Calculated properties

Calculations on MgSc2O4 (Fd-3m) with r2SCAN yield a ΔEf of -3.60 eV/atom.
With PBEsol, we obtain for CsRbK2CdAs2 (R3m) a ΔEf of -0.39 eV/atom.
Calculations on Zr3In (P6_3/mmc) with AM05 yield a ΔEf of -0.27 eV/atom.
With LDA, we obtain for Sc3GeSe2 (Immm) a ΔEf of -1.52 eV/atom.